Zr$_3$Mo (Imma, #74) | GGA-PBEsol | density of states within about 0.4 eV of the Fermi level 1.395 states/eV per atom
MgMnSn (P4/nmm, #129) | optPBE-vdW | density of states within about 0.4 eV of the Fermi level 0.594 states/eV per atom | largest spin moment on one atom 3.163 μB
V$_2$Pd$_8$NiRu (C2/m, #12), +2.4% strain along [010], no Poisson relaxation | r2SCAN meta-GGA | density of states within about 0.4 eV of the Fermi level 1.094 states/eV per atom | energy relative to the unstrained cell 7.480 meV/atom | uniaxial stress, positive in tension 6.768 GPa
CrCu3Te4 (P-43m) | HISS | density of states within about 0.4 eV of the Fermi level 0.363 states/eV per atom | spin polarisation near the Fermi level 30.09 % | largest spin moment on one atom 3.445 μB
YAl$_3$Hf$_2$N$_4$ (Cm, #8) | HSE06+D3(BJ) | density of states within about 0.4 eV of the Fermi level 0.250 states/eV per atom | energy of mixing from Al2HfN2 and Y2HfN2 in the R-3m structure 69.40 meV/atom
niobium(IV) telluride (NbTe$_2$) (P6$_3$/mmc, #194) | rVV10 | density of states within about 0.4 eV of the Fermi level 0.697 states/eV per atom
Ti$_2$Ag$_5$Au (Cmmm, #65) | DFT-LDA | density of states within about 0.4 eV of the Fermi level 1.050 states/eV per atom | spin polarisation near the Fermi level 8.49 % | largest spin moment on one atom 0.357 μB
titanium monosulphide (TiS) (P6$_3$/mmc, #194) | r2SCAN meta-GGA | density of states within about 0.4 eV of the Fermi level 0.603 states/eV per atom
W$_2$ZnO$_4$ (Fd$\bar{3}$m, #227) | AM05 | density of states within about 0.4 eV of the Fermi level 0.392 states/eV per atom
BaMgPt$_2$In (F222, #22) | HSE06 hybrid DFT | density of states within about 0.4 eV of the Fermi level 0.416 states/eV per atom
Zr$_2$ZnAgIn$_2$ (P$\bar{6}$m2, #187) | HISS | density of states within about 0.4 eV of the Fermi level 0.379 states/eV per atom
tetragonal manganese mononitride, (001)-plane biaxial strain: +1.6% | r2SCAN meta-GGA | density of states within about 0.4 eV of the Fermi level 0.296 states/eV per atom | highest zone-centre vibration of the computed cell 572.1 cm⁻¹ | largest spin moment on one atom 3.484 μB | energy relative to the unstrained cell 5.762 meV/atom | mean in-plane stress, positive in tension 6.190 GPa; vs experiment: unstrained MnN (θ, tetragonally distorted rocksalt, I4/mmm): ordered moment 3.3 μB (for Mn, 298 K, neutron powder diffraction)
ordered Sn$_{0.25}$Si$_{0.75}$ (P3m1, #156) | GGA-PBEsol | density of states within about 0.4 eV of the Fermi level 0.125 states/eV per atom
TiAu$_3$ (R$\bar{3}$m, #166) | GGA-PBEsol | density of states within about 0.4 eV of the Fermi level 1.256 states/eV per atom | spin polarisation near the Fermi level 41.45 % | largest spin moment on one atom 1.177 μB
Sc3Hf2ZrNi6 (C2/m) | SCAN+rVV10 | density of states within about 0.4 eV of the Fermi level 0.765 states/eV per atom
La$_3$YO (Pm$\bar{3}$m, #221) | BEEF-vdW | density of states within about 0.4 eV of the Fermi level 1.114 states/eV per atom | shear modulus (Hill average) 27.72 GPa | Young's modulus (Hill average) 70.56 GPa | elastic constant C11 75.63 GPa | elastic constant C12 39.78 GPa | elastic constant C44 37.14 GPa
TaNbPd (P4/nmm, #129) | DFT-LDA | density of states within about 0.4 eV of the Fermi level 0.740 states/eV per atom
ordered Hf$_{0.75}$Zr$_{0.25}$RuSb (P$\bar{4}$3m, #215) | r²SCAN+SOC | density of states within about 0.4 eV of the Fermi level 1.014 states/eV per atom | energy of mixing from HfRuSb and ZrRuSb in the F-43m structure -0.296 meV/atom
W$_4$Nb$_7$Mo (I4/mmm, #139) | r2SCAN meta-GGA | density of states within about 0.4 eV of the Fermi level 0.809 states/eV per atom
La2PBr2 (C2/m) | HISS | density of states within about 0.4 eV of the Fermi level 0.257 states/eV per atom
SrPtZnSi$_2$ (F222, #22) | GGA-PBEsol | density of states within about 0.4 eV of the Fermi level 0.350 states/eV per atom | highest zone-centre vibration of the computed cell 369.2 cm⁻¹
TiVB$_4$ (P6/mmm, #191), m/n superlattice, m = 1, n = 1 | r2SCAN meta-GGA | density of states within about 0.4 eV of the Fermi level 0.307 states/eV per atom | Drude plasma energy (mean over directions) 5.662 eV | Drude plasma energy (in the basal plane) 5.806 eV | Drude plasma energy (along c) 5.362 eV | resistivity times mean free path, ρλ (mean over directions) 8.931 10⁻¹⁶ Ω m² | resistivity times mean free path, ρλ (in the basal plane) 8.338 10⁻¹⁶ Ω m²
HfTiN (Cmmm, #65) | r²SCAN+SOC | density of states within about 0.4 eV of the Fermi level 0.439 states/eV per atom | energy of mixing from Ti2N and Hf2N in the P42/mnm structure 10.57 meV/atom
Nb$_2$TiSnS$_8$ (P$\bar{1}$, #2), -1.5% strain applied along the [001] axis | rev-vdW-DF2 | density of states within about 0.4 eV of the Fermi level 0.436 states/eV per atom